Relaxed structures from a DFT study of interstitial O near the interface of amorphous Al2O3 on bixbyite In2O3(001)

They can include metastable forms and reference structures, such as a clean host or a free molecule. Learned potentials proposed many of the starting structures, and made any amorphous part.

A periodic cell (Al88In96O277, charge -1, net moment 1 μB), relaxed in HSE06:
461
Lattice="10.1571 10.1571 0 -10.1571 10.1571 0 0 0 26.5713" pbc="T T T"
O -0.568 13.408 0.004
O -3.701 4.009 0.15
O 1.934 4.477 0.234
O -6.282 9.499 0.34
O 1.967 14.662 0.253
O 3.872 9.504 0.364
In -7.47 7.788 0.957
In 2.714 7.769 0.957
In 0.11 15.198 1.004
In -2.278 2.707 1.118
In 0.105 4.949 1.101
In 7.606 7.839 1.119
In 0.218 9.857 1.092
In -2.3 12.92 1.136
In 0.229 20.009 1.074
In 2.731 2.803 1.234
In -2.526 7.741 1.16
In 5.291 10.772 1.244
In -4.789 5.44 1.273
In -4.865 10.7 1.268
In 2.716 12.957 1.253
In -4.623 15.558 1.361
O -0.831 1.267 2.092
O 1.224 6.442 2.135
O -3.85 9.021 2.112
O 6.324 9.188 2.132
O -0.854 11.436 2.116
O 1.235 16.613 2.132
O -5.983 14.215 2.201
O 4.211 14.207 2.241
O -6.136 6.795 2.331
O 4.049 6.796 2.35
O -8.425 9.18 2.408
O 1.727 9.18 2.423
O -1.404 4.143 2.486
O -3.343 6.318 2.535
O -1.061 8.67 2.483
O -6.508 11.521 2.543
O -3.409 14.164 2.481
O -1.194 14.412 2.511
O -1.054 18.869 2.467
O 3.678 11.508 2.562
O 6.512 11.939 2.624
O -3.277 16.727 2.58
O 1.372 3.657 2.675
O -3.718 11.671 2.732
O 1.437 13.767 2.724
In 2.692 5.256 3.309
In 7.831 10.31 3.323
In 2.664 15.41 3.319
In -2.309 10.253 3.358
In 0.473 17.917 3.644
In -0.161 2.683 3.681
In -4.625 7.754 3.673
In 0.507 7.758 3.653
In 5.535 7.812 3.668
In -0.148 12.837 3.703
In -5.173 12.861 3.748
In 4.924 12.851 3.772
In -7.474 10.327 3.989
In 2.677 10.32 4.001
In -2.352 5.22 4.072
In -2.424 15.356 4.057
O 1.354 1.707 4.839
O -1.032 6.808 4.807
O -6.14 8.722 4.76
O 4.016 8.744 4.774
O 6.453 13.837 4.845
O -1.046 16.962 4.812
O 3.669 4.143 4.903
O 1.746 6.363 4.88
O -3.353 9.164 4.872
O 6.801 9.211 4.866
O -1.38 11.418 4.894
O 8.757 11.441 4.867
O 1.367 11.853 4.858
O 3.673 14.304 4.922
O 1.73 16.517 4.877
O -3.758 13.771 5.024
O -3.825 6.429 5.243
O -8.894 9.116 5.198
O 1.267 9.11 5.218
O -0.94 4.036 5.266
O 6.314 6.425 5.251
O -6.053 11.489 5.275
O 4.114 11.504 5.289
O -0.974 14.183 5.266
In 0.165 0.496 6.217
In -2.368 2.697 6.234
In 2.709 2.708 6.213
In 0.176 5.587 6.22
In -7.483 7.78 6.207
In -2.392 7.77 6.219
In 2.686 7.777 6.219
In 7.758 7.77 6.201
In -4.92 9.971 6.204
In 5.239 9.973 6.217
In 0.166 10.645 6.237
In 2.696 12.868 6.234
In 5.228 15.059 6.249
In 0.145 15.742 6.21
In -2.363 12.836 6.28
In -4.932 15.047 6.281
O 1.283 4.051 7.207
O -6.06 6.439 7.2
O 4.1 6.44 7.217
O -0.966 9.113 7.19
O -3.812 11.493 7.224
O 6.351 11.521 7.192
O 1.267 14.209 7.207
O -0.969 19.281 7.173
O -6.51 9.201 7.545
O -1.03 1.726 7.639
O -3.354 4.122 7.567
O -1.412 6.354 7.558
O -3.743 8.74 7.628
O 6.416 8.752 7.626
O 3.651 9.206 7.554
O -8.431 11.443 7.584
O 1.727 11.445 7.598
O -3.343 14.271 7.636
O -1.422 16.523 7.567
O 1.338 16.974 7.639
O 1.345 6.817 7.65
O -1.027 11.866 7.672
O -6.13 13.819 7.696
O 4.03 13.826 7.685
In 2.687 5.243 8.441
In -2.405 10.31 8.417
In 7.763 10.322 8.398
In 2.679 15.407 8.429
In -5.294 7.794 8.747
In 0.509 2.705 8.755
In -0.2 7.78 8.762
In 4.87 7.796 8.756
In -4.574 12.863 8.798
In 0.508 12.863 8.772
In 5.579 12.862 8.778
In -0.204 17.942 8.752
In -2.382 5.245 9.093
In -7.472 10.324 9.101
In 2.684 10.323 9.112
In -2.377 15.408 9.117
O -3.742 6.822 9.837
O 6.415 6.828 9.848
O -1.035 3.662 9.868
O 1.331 8.76 9.894
O -1.428 9.206 9.94
O 8.729 9.213 9.93
O 6.799 11.442 9.941
O -6.135 11.887 9.942
O 4.025 11.89 9.937
O -1.028 13.82 9.889
O 1.33 18.917 9.887
O 1.712 4.128 9.985
O 3.637 6.388 9.972
O -3.356 11.439 9.963
O 1.718 14.288 9.985
O 3.635 16.545 9.962
O -3.784 4.067 10.305
O -0.962 6.432 10.331
O -6.069 9.155 10.317
O 4.088 9.155 10.323
O -3.781 14.225 10.344
O -0.957 16.596 10.339
O 1.258 1.364 10.353
O 1.262 11.52 10.365
In -2.372 2.713 11.277
In 2.68 2.684 11.344
In 0.14 4.878 11.299
In -4.909 5.609 11.274
In 5.249 5.61 11.287
In -7.473 7.825 11.297
In -2.43 7.791 11.275
In 2.686 7.823 11.303
In 7.728 7.798 11.276
In 0.122 9.999 11.304
In -4.958 10.69 11.329
In 5.201 10.693 11.324
In 2.685 12.844 11.347
In -2.371 12.871 11.294
In 0.146 15.038 11.307
In 0.122 20.157 11.294
O -3.865 9.138 12.227
O 6.293 9.145 12.226
O -6.029 14.199 12.173
O 4.138 14.2 12.171
O 1.234 6.428 12.347
O -0.981 1.372 12.374
O -0.977 11.527 12.383
O 1.239 16.587 12.353
O -1.406 4.122 12.633
O -3.359 6.369 12.599
O -1.061 8.772 12.633
O -3.736 11.966 12.648
O 6.421 11.972 12.636
O -1.398 14.281 12.645
O -3.356 16.534 12.607
O -1.061 18.935 12.629
O 1.352 3.65 12.746
O -6.128 6.877 12.68
O 4.027 6.877 12.688
O -8.478 9.192 12.657
O 1.68 9.188 12.664
O -6.537 11.466 12.846
O 3.622 11.467 12.847
O 1.361 13.81 12.751
In 2.732 5.271 13.381
In -2.48 10.285 13.429
In 7.676 10.29 13.426
In 2.74 15.432 13.386
In 0.391 7.745 13.791
In 0.389 17.91 13.786
In -0.168 2.73 13.91
In -4.638 7.747 13.922
In 5.52 7.748 13.927
In -5.242 12.89 13.858
In -0.162 12.888 13.915
In 4.918 12.889 13.857
In -2.29 5.31 14.143
In -2.288 15.468 14.149
In -7.596 10.217 14.279
In 2.562 10.216 14.282
O 3.812 4.246 14.81
O 3.819 14.401 14.814
O -1.246 6.984 14.855
O -3.174 8.955 14.876
O 6.986 8.957 14.873
O -1.241 17.142 14.854
O -5.991 9.048 14.978
O 4.167 9.05 14.984
O 1.051 1.403 15.07
O -3.446 3.568 15.087
O 1.054 11.559 15.075
O -3.447 13.728 15.085
O -4.047 6.142 15.242
O 6.112 6.145 15.248
O 2.126 6.276 15.244
O -1.486 11.278 15.201
O 8.67 11.28 15.199
O -4.368 11.405 15.214
O 5.791 11.402 15.211
O -0.822 4.162 15.32
O -0.822 14.313 15.33
O 2.145 16.432 15.255
O 1.098 8.895 15.436
O 1.1 19.053 15.432
Al -2.911 12.157 15.784
Al 7.245 12.154 15.79
Al -2.16 8.065 15.945
Al 8 8.066 15.943
Al -0.02 0.167 16.085
Al -5.385 10.288 16.086
Al -0.023 10.325 16.089
Al 4.774 10.29 16.091
Al -4.138 4.739 16.25
O -6.829 11.305 16.247
Al 3.043 4.924 16.279
O 3.331 11.307 16.256
Al -4.135 14.897 16.253
Al 3.047 15.077 16.286
O 1.589 3.859 16.41
O 1.593 14.014 16.412
Al 1.91 2.08 16.719
Al 0.043 4.766 16.71
Al 1.655 7.29 16.666
Al 1.911 12.237 16.724
Al 0.046 14.918 16.718
Al 1.661 17.44 16.672
O -1.023 9.055 16.918
O -1.019 19.212 16.914
O -5.534 14.253 17.118
O 4.625 14.25 17.123
O 0.095 6.496 17.189
O 0.099 16.649 17.188
O -2.706 4.875 17.392
O -3.098 7.601 17.356
O 7.066 7.606 17.356
O -2.696 15.033 17.387
O 0.632 1.064 17.523
O 0.631 11.225 17.528
O 2.836 6.117 17.63
O -4.593 9.887 17.583
O 5.569 9.893 17.587
O -2.86 12.211 17.551
O 7.296 12.211 17.558
O 2.838 16.265 17.646
O 1.452 8.489 18.025
O 1.454 18.642 18.026
O -0.408 3.927 18.301
O -0.4 14.086 18.314
Al -2.172 3.471 18.407
Al -2.572 6.319 18.401
Al -0.303 8.138 18.361
Al -2.168 13.625 18.405
Al -2.568 16.477 18.398
Al -0.303 18.295 18.358
O 2.444 2.769 18.456
O 2.447 12.931 18.464
Al -4.31 8.29 18.577
Al 5.846 8.289 18.577
Al -5.995 13.357 18.557
Al 4.166 13.358 18.564
Al -3.657 10.965 18.714
Al 6.503 10.965 18.724
O -6.024 7.988 18.976
O 4.132 7.989 18.969
Al 1.086 3.587 19.335
Al -9.404 10.857 19.265
Al 0.753 10.859 19.269
Al 3.324 6.208 19.394
O -3.956 6.588 19.394
O 6.201 6.59 19.384
O -1.265 6.957 19.448
Al -7.566 8.705 19.355
Al 2.595 8.712 19.35
O -5.161 11.963 19.368
O 5.003 11.968 19.383
Al 1.093 13.743 19.352
Al 3.351 16.373 19.402
O -1.26 17.112 19.446
O -3.344 9.401 19.594
O 6.812 9.4 19.6
O -0.425 9.539 19.605
O -0.426 19.693 19.603
O -3.233 3.901 19.718
O 4.271 4.566 19.65
O -3.245 14.057 19.7
O 4.283 14.723 19.658
O -7.708 10.415 19.76
O 2.451 10.421 19.759
O -2.452 11.594 20.031
O 7.708 11.595 20.048
O 0.292 2.19 20.15
O 1.859 4.901 20.206
O 0.297 12.347 20.162
O 2.104 7.333 20.308
O 1.88 15.03 20.258
O 2.105 17.476 20.309
Al -4.218 5.312 20.594
Al -4.224 15.47 20.578
Al -1.927 9.839 20.657
Al 8.229 9.824 20.666
Al -6.23 11.172 20.77
Al 3.924 11.172 20.782
Al -3.669 12.725 20.908
Al 6.479 12.723 20.919
O -5.876 6.265 21.216
O 4.28 6.263 21.21
Al -1.596 6.79 21.256
Al -1.591 16.942 21.254
Al 3.695 4.247 21.413
Al 3.684 14.403 21.418
Al -0.908 2.261 21.545
O -7.06 12.64 21.497
O 3.095 12.64 21.511
Al 1.662 6.168 21.637
Al -0.889 12.43 21.564
O -2.849 5.676 21.723
O -4.623 11.378 21.72
O 5.526 11.386 21.739
O -2.847 15.829 21.7
Al 1.665 16.321 21.652
O -2.265 8.38 21.802
O 7.896 8.365 21.809
O -6.425 9.5 21.775
O 3.726 9.506 21.775
O -4.71 14.103 21.766
O 5.444 14.106 21.785
O -0.107 6.126 21.994
O -0.984 10.701 22.017
O 9.174 10.692 22.012
O -0.105 16.275 22
O -2.406 2.946 22.104
O -2.393 13.122 22.078
Al -6.171 7.723 22.201
Al 3.986 7.721 22.199
O 0.134 3.395 22.47
O 0.151 13.553 22.497
O 2.466 4.679 22.642
O 2.496 14.836 22.695
Al 1.81 2.863 22.786
Al 1.824 13.019 22.818
O 2.4 7.356 22.87
O -8.667 11.134 22.927
O 1.494 11.138 22.948
O 2.399 17.513 22.874
Al -3.214 4.243 23.084
Al -3.219 14.42 23.062
Al -7.226 10.163 23.203
Al 2.937 10.16 23.211
Al 0.007 0.086 23.404
Al -0.188 4.958 23.39
Al -3.212 8.321 23.354
Al 6.943 8.278 23.369
Al 0.004 10.255 23.413
Al -0.21 15.117 23.403
O -4.93 7.75 23.483
O 5.21 7.77 23.488
Al 5.734 11.347 23.484
Al -4.429 11.352 23.466
O 0.115 8.596 23.967
O -3.255 10.046 24.003
O 6.911 10.029 23.983
O 0.106 18.737 23.958
O -6.047 11.088 24.113
O 4.113 11.084 24.131
O -3.999 12.899 24.112
O -1.737 14.833 24.15
O -4.052 15.59 24.117
O -1.717 4.698 24.156
O -4.02 5.405 24.165
O 6.163 12.896 24.164
O -2.201 7.416 24.448
O 0.869 5.88 24.544
O -2.227 17.513 24.469
O 1.632 3.166 24.56
Al 1.763 7.715 24.555
O 1.651 13.312 24.596
O 0.856 16.025 24.563
Al 1.758 17.881 24.559
O -7.662 9.375 24.662
O 2.497 9.367 24.666
O -0.654 1.074 24.777
O -0.664 11.237 24.79
Al -5.32 6.355 24.897
Al 4.827 6.359 24.914
Al 2.314 4.868 25.139
Al 2.332 15.024 25.136
O 4.081 4.594 25.215
Al -2.653 5.834 25.245
O 4.111 14.75 25.273
Al -2.722 15.863 25.323
Al -0.701 7.818 25.415
Al -2.231 10.55 25.406
Al 7.938 10.529 25.37
Al -0.723 17.921 25.39
O 3.134 6.832 25.476
Al -4.876 13.485 25.511
O 3.145 16.981 25.455
Al 0.476 2.277 25.576
Al 0.467 12.432 25.594
Al 5.27 13.44 25.575
Al -6.911 10.667 25.747
Al 3.225 10.644 25.76
O -4.127 6.718 26.288
O 5.998 6.734 26.321
O 0.886 8.097 26.341
O -1.539 9.183 26.332
O 8.633 9.172 26.302
O 0.884 18.229 26.321
O -5.896 12.203 26.42
O 4.215 12.184 26.435
O -3.563 14.317 26.436
O -1.355 6.363 26.541
O 1.591 11.348 26.544
O 6.959 11.345 26.516
O -8.55 11.355 26.52
O -0.575 3.241 26.555
O -3.195 11.379 26.561
O -1.364 16.515 26.555

A periodic cell (Al88In96O277, charge -2), relaxed in HSE06:
461
Lattice="10.1571 10.1571 0 -10.1571 10.1571 0 0 0 26.5713" pbc="T T T"
O -3.186 11.441 0.021
O -0.602 13.41 0.025
O -3.697 4.017 0.131
O 1.856 4.444 0.192
O -6.274 9.507 0.342
O 1.963 14.648 0.27
O 3.868 9.509 0.353
In -7.462 7.797 0.968
In 2.715 7.777 0.962
In 0.105 15.187 1.028
In -2.294 2.698 1.116
In 0.074 4.942 1.107
In 7.6 7.834 1.108
In 0.222 9.872 1.104
In 0.23 20.004 1.076
In 2.679 2.79 1.222
In -2.521 7.75 1.162
In 5.294 10.761 1.24
In -4.768 5.443 1.278
In -4.843 10.71 1.272
In 2.741 12.949 1.264
In -2.355 13.015 1.266
In -4.662 15.548 1.392
O -0.838 1.259 2.086
O 3.986 4.133 2.112
O 1.205 6.444 2.128
O -3.857 9.006 2.104
O 6.331 9.19 2.13
O -0.812 11.424 2.148
O 1.26 16.615 2.13
O 4.254 14.2 2.241
O -6.122 6.791 2.333
O 4.044 6.841 2.366
O -8.411 9.194 2.408
O 1.732 9.179 2.429
O -1.438 4.136 2.485
O -3.329 6.321 2.54
O -1.056 8.659 2.485
O -6.478 11.553 2.531
O -1.095 14.377 2.535
O -1.043 18.865 2.46
O 3.703 11.487 2.566
O 6.52 11.932 2.622
O -3.649 14.156 2.553
O -3.259 16.736 2.566
O 1.307 3.655 2.661
O -3.671 11.63 2.746
O 1.549 13.722 2.784
In 2.654 5.258 3.3
In 7.837 10.296 3.317
In 2.691 15.409 3.321
In -2.271 10.249 3.374
In -5.111 12.969 3.64
In 0.481 17.909 3.643
In -0.179 2.669 3.682
In -4.613 7.757 3.673
In 0.508 7.758 3.655
In 5.547 7.796 3.666
In -0.103 12.844 3.704
In 4.937 12.843 3.774
In -7.44 10.348 3.979
In 2.691 10.312 4.006
In -2.449 15.263 3.961
In -2.35 5.216 4.078
O 1.359 1.708 4.832
O -1.027 6.803 4.814
O -6.126 8.72 4.759
O 4.029 8.74 4.786
O -1.033 16.943 4.797
O 3.69 4.155 4.878
O 1.742 6.358 4.884
O -3.336 9.155 4.875
O 6.813 9.2 4.864
O -1.351 11.401 4.919
O 8.759 11.429 4.869
O 1.389 11.835 4.878
O 6.465 13.826 4.854
O 3.698 14.302 4.933
O 1.75 16.511 4.878
O -3.745 13.725 5.087
O -3.816 6.422 5.248
O 6.327 6.402 5.229
O -8.876 9.116 5.19
O 1.278 9.097 5.225
O -0.938 4.03 5.271
O -6.037 11.492 5.257
O 4.133 11.499 5.296
O -0.961 14.163 5.281
In 0.184 0.488 6.208
In -2.359 2.686 6.235
In 0.183 5.579 6.22
In -7.472 7.78 6.197
In -2.385 7.766 6.222
In 2.699 7.766 6.216
In -4.907 9.987 6.189
In 5.253 9.959 6.213
In 0.181 10.635 6.245
In -7.414 12.863 6.18
In 2.711 12.865 6.233
In 0.145 15.73 6.188
In -2.387 17.894 6.172
In -2.335 12.825 6.295
In -4.908 15.035 6.271
In 5.24 15.053 6.253
O 1.301 4.043 7.196
O -6.05 6.434 7.203
O 4.115 6.431 7.215
O -0.953 9.101 7.201
O -3.799 11.48 7.247
O 6.361 11.509 7.196
O 1.28 14.205 7.21
O -0.96 19.273 7.163
O -6.498 9.197 7.543
O -1.018 1.717 7.638
O -3.344 4.112 7.573
O -1.402 6.345 7.563
O -3.734 8.733 7.628
O 6.43 8.733 7.618
O 3.662 9.196 7.561
O -8.415 11.442 7.577
O 1.743 11.441 7.609
O -1.41 16.518 7.57
O 1.347 16.97 7.632
O 1.358 6.808 7.654
O -1.012 11.85 7.698
O -6.118 13.812 7.692
O 4.04 13.82 7.695
O -3.329 14.264 7.664
In 2.704 5.231 8.431
In -2.398 10.299 8.423
In 7.775 10.306 8.385
In 2.684 15.406 8.422
In 0.526 2.7 8.739
In -5.285 7.792 8.738
In 4.883 7.786 8.749
In -0.196 17.936 8.737
In -0.188 7.771 8.761
In -4.56 12.859 8.796
In 0.522 12.86 8.773
In 5.589 12.852 8.776
In -2.373 5.238 9.093
In -7.461 10.321 9.091
In 2.696 10.315 9.113
In -2.364 15.405 9.121
O -3.735 6.816 9.838
O -1.022 3.653 9.865
O 6.423 6.824 9.854
O 1.339 8.754 9.899
O -1.419 9.197 9.947
O 8.738 9.206 9.927
O 6.812 11.43 9.94
O -6.124 11.885 9.944
O 4.037 11.884 9.944
O -1.013 13.815 9.899
O 1.338 18.913 9.883
O 1.723 4.123 9.981
O 3.647 6.379 9.972
O -3.345 11.431 9.977
O 1.731 14.286 9.99
O 3.642 16.542 9.962
O 1.267 1.359 10.349
O -3.774 4.059 10.309
O -0.955 6.426 10.334
O 4.099 9.148 10.326
O -6.061 9.152 10.317
O -0.946 16.594 10.343
O 1.274 11.514 10.374
O -3.771 14.22 10.361
In -2.362 2.705 11.271
In 0.149 4.869 11.292
In -4.903 5.605 11.268
In 5.257 5.606 11.287
In -7.465 7.822 11.291
In -2.423 7.785 11.274
In 2.695 7.815 11.299
In 7.738 7.793 11.272
In 0.131 9.993 11.304
In -4.948 10.687 11.326
In 5.212 10.687 11.321
In -7.469 12.836 11.338
In 2.694 12.841 11.346
In -2.362 12.866 11.296
In 0.155 15.034 11.306
In 0.13 20.152 11.285
O -3.859 9.132 12.229
O 6.301 9.14 12.228
O -6.024 14.195 12.177
O 4.147 14.197 12.174
O 1.24 6.422 12.345
O -0.972 1.366 12.373
O -0.968 11.522 12.388
O 1.246 16.584 12.354
O -1.4 4.116 12.631
O -3.354 6.365 12.599
O -1.054 8.767 12.637
O 6.431 11.968 12.636
O -3.35 16.534 12.611
O -1.053 18.933 12.628
O 1.359 3.644 12.745
O -6.123 6.874 12.68
O 4.033 6.872 12.691
O -8.472 9.187 12.656
O 1.688 9.18 12.667
O -3.727 11.961 12.656
O -1.389 14.277 12.651
O -6.533 11.464 12.848
O 1.37 13.807 12.756
O 3.627 11.464 12.851
In 2.736 5.267 13.379
In -2.472 10.28 13.427
In 7.686 10.285 13.423
In 2.748 15.431 13.384
In 0.398 7.738 13.791
In 0.395 17.906 13.784
In -0.164 2.727 13.905
In -4.633 7.747 13.919
In 5.526 7.747 13.924
In -5.239 12.888 13.856
In -0.156 12.887 13.915
In 4.924 12.888 13.853
In -2.287 5.307 14.14
In -2.285 15.466 14.149
In -7.593 10.215 14.275
In 2.566 10.214 14.281
O 3.816 4.247 14.813
O 3.825 14.401 14.816
O -1.243 6.98 14.855
O -3.171 8.954 14.876
O 6.991 8.956 14.874
O -1.237 17.14 14.854
O -5.988 9.046 14.978
O 4.17 9.047 14.985
O 1.052 1.401 15.069
O -3.444 3.566 15.087
O 1.056 11.555 15.076
O -3.447 13.728 15.086
O -4.044 6.141 15.241
O 2.12 6.275 15.242
O -1.485 11.275 15.204
O 8.671 11.277 15.2
O -4.37 11.406 15.22
O 5.79 11.402 15.213
O -0.822 4.157 15.318
O 6.115 6.145 15.25
O -0.822 14.309 15.333
O 2.146 16.431 15.254
O 1.099 8.892 15.438
O 1.103 19.05 15.432
Al -2.911 12.155 15.785
Al 7.246 12.152 15.788
Al -2.158 8.061 15.945
Al 8.002 8.063 15.943
Al -0.019 0.164 16.083
Al -5.386 10.287 16.087
Al -0.022 10.323 16.09
Al 4.774 10.289 16.091
Al -4.139 4.738 16.247
O -6.831 11.301 16.248
Al 3.041 4.924 16.279
O 3.331 11.304 16.26
Al -4.137 14.896 16.253
Al 3.047 15.077 16.285
O 1.588 3.858 16.407
O 1.593 14.012 16.41
Al 1.909 2.078 16.718
Al 0.041 4.765 16.708
Al 1.651 7.29 16.665
Al 1.911 12.235 16.725
Al 0.045 14.916 16.718
Al 1.66 17.439 16.672
O -1.023 9.053 16.918
O -1.017 19.21 16.913
O -5.535 14.253 17.121
O 4.625 14.25 17.125
O 0.092 6.493 17.189
O 0.098 16.647 17.188
O -2.708 4.876 17.39
O -3.099 7.601 17.355
O 7.068 7.606 17.358
O -2.698 15.033 17.388
O 0.631 1.062 17.521
O 0.629 11.225 17.529
O 2.834 6.119 17.626
O -4.595 9.886 17.584
O 5.57 9.891 17.586
O -2.862 12.211 17.551
O 7.294 12.209 17.556
O 2.835 16.263 17.644
O 1.448 8.488 18.027
O 1.454 18.639 18.028
O -0.412 3.925 18.296
O -0.403 14.084 18.312
Al -2.176 3.47 18.405
Al -2.572 6.32 18.4
Al -0.306 8.142 18.366
Al -2.171 13.624 18.406
Al -2.568 16.476 18.4
Al -0.304 18.294 18.36
O 2.441 2.769 18.453
O 2.444 12.932 18.463
Al -4.314 8.288 18.579
Al 5.844 8.288 18.578
Al -5.998 13.357 18.559
Al 4.164 13.358 18.565
Al -3.661 10.965 18.716
Al 6.501 10.965 18.724
O -6.027 7.985 18.975
O 4.129 7.991 18.965
Al 1.081 3.588 19.331
Al -9.405 10.856 19.264
Al 0.75 10.862 19.272
Al 3.308 6.202 19.395
O -3.957 6.588 19.392
O 6.199 6.591 19.382
O -1.269 6.964 19.449
Al -7.566 8.706 19.358
Al 2.595 8.714 19.35
O -5.165 11.961 19.366
O 4.999 11.966 19.38
Al 1.089 13.745 19.351
Al 3.33 16.364 19.407
O -1.26 17.111 19.448
O -3.346 9.401 19.594
O 6.81 9.4 19.6
O -0.429 9.543 19.607
O -0.428 19.693 19.601
O -3.239 3.9 19.714
O 4.264 4.565 19.652
O -3.249 14.059 19.699
O 4.277 14.721 19.66
O -7.709 10.416 19.757
O 2.448 10.424 19.755
O -2.458 11.597 20.03
O 7.705 11.596 20.046
O 0.289 2.189 20.144
O 1.847 4.914 20.186
O 0.292 12.351 20.161
O 1.871 15.046 20.236
O 2.101 7.338 20.308
O 2.102 17.482 20.316
Al -4.223 5.315 20.593
Al -4.226 15.476 20.582
Al -1.932 9.844 20.663
Al 8.227 9.822 20.668
Al -6.229 11.171 20.772
Al 3.921 11.173 20.785
Al -3.669 12.73 20.912
Al 6.477 12.724 20.92
O -5.876 6.266 21.216
O 4.277 6.266 21.208
Al -1.604 6.8 21.261
Al -1.59 16.943 21.26
Al 3.7 4.248 21.417
Al 3.689 14.4 21.422
Al -0.913 2.261 21.541
O -7.061 12.643 21.488
O 3.091 12.642 21.509
Al 1.657 6.173 21.638
Al -0.889 12.436 21.57
O -2.851 5.677 21.716
O -4.622 11.382 21.723
O 5.524 11.387 21.737
O -2.849 15.831 21.699
Al 1.664 16.322 21.66
O -2.274 8.389 21.808
O 7.895 8.366 21.809
O -6.426 9.501 21.77
O 3.719 9.51 21.77
O -4.71 14.106 21.766
O 5.444 14.107 21.783
O -0.113 6.132 21.986
O -0.987 10.707 22.02
O 9.172 10.692 22.007
O -0.105 16.278 22.005
O -2.409 2.948 22.101
O -2.395 13.126 22.081
Al -6.169 7.725 22.204
Al 3.984 7.724 22.202
O 0.129 3.401 22.451
O 0.149 13.563 22.491
O 2.458 4.681 22.624
O 2.488 14.838 22.676
Al 1.802 2.859 22.771
Al 1.818 13.025 22.824
O 2.396 7.361 22.868
O -8.669 11.128 22.908
O 1.489 11.146 22.945
O 2.403 17.516 22.88
Al -3.216 4.245 23.084
Al -3.222 14.424 23.074
Al -7.228 10.161 23.202
Al 2.929 10.163 23.209
Al 0.006 0.084 23.401
Al -0.193 4.962 23.383
Al -3.215 8.345 23.37
Al 6.94 8.277 23.373
Al -0.003 10.269 23.426
Al -0.212 15.119 23.414
O -4.929 7.764 23.485
O 5.207 7.78 23.484
Al 5.73 11.347 23.485
Al -4.43 11.364 23.473
O 0.108 8.606 23.966
O 6.91 10.032 23.977
O -3.254 10.069 24.025
O 0.106 18.736 23.956
O -1.721 4.705 24.148
O -6.05 11.091 24.104
O 4.106 11.09 24.123
O -4.007 12.914 24.116
O -4.058 15.6 24.117
O -4.025 5.412 24.157
O 6.157 12.901 24.156
O -1.742 14.838 24.151
O -2.205 7.425 24.45
O 1.62 3.159 24.536
O 0.871 5.883 24.522
O -2.231 17.514 24.471
Al 1.755 7.716 24.558
O 1.63 13.329 24.599
O 0.86 16.03 24.565
Al 1.759 17.885 24.568
O -7.662 9.38 24.664
O 2.49 9.37 24.662
O -0.657 1.077 24.766
O -0.665 11.255 24.794
Al -5.326 6.353 24.901
Al 4.819 6.353 24.933
Al 2.3 4.863 25.131
O 4.069 4.592 25.214
Al -2.659 5.84 25.244
Al 2.322 15.028 25.16
O 4.102 14.749 25.26
Al -2.735 15.855 25.344
Al -0.711 7.842 25.419
Al 7.939 10.53 25.367
Al -2.234 10.599 25.438
Al -0.725 17.918 25.392
O 3.124 6.833 25.48
Al -4.875 13.489 25.531
O 3.143 16.981 25.464
Al 0.467 2.289 25.574
Al 0.45 12.455 25.621
Al 5.266 13.444 25.571
Al -6.902 10.675 25.75
Al 3.217 10.651 25.758
O -4.13 6.717 26.282
O 5.983 6.737 26.33
O 0.88 8.107 26.338
O -1.548 9.206 26.336
O 8.633 9.176 26.297
O 0.886 18.233 26.32
O -5.902 12.204 26.412
O 4.218 12.186 26.429
O -3.563 14.344 26.439
O -0.611 3.233 26.541
O -1.362 6.373 26.537
O 6.947 11.343 26.502
O -8.559 11.358 26.512
O 1.593 11.359 26.541
O -1.361 16.517 26.553
